NiZr2 (I4/mcm, tetragonal) / DFT-PBEsol / resistivity times mean free path, ρλ (along c): 12.87 10⁻¹⁶ Ω m²
AlB2-type HfB2 (P6/mmm, hexagonal), -2.4% strain along [0001], no Poisson relaxation / DFT-r2SCAN / resistivity times mean free path, ρλ (along c): 24.80 10⁻¹⁶ Ω m² / energy relative to the unstrained cell: 8.619 meV/atom / uniaxial stress, positive in tension: -11.72 GPa
rock-salt TiC (Fm-3m), +1.6% biaxial strain in the (001) plane / DFT-r2SCAN / resistivity times mean free path, ρλ (along c): 23.26 10⁻¹⁶ Ω m² / energy relative to the unstrained cell: 9.026 meV/atom / mean in-plane stress, positive in tension: 8.672 GPa
MgLi (P4/mmm, tetragonal), 1/1 superlattice / DFT-r2SCAN / resistivity times mean free path, ρλ (along c): 9.624 10⁻¹⁶ Ω m²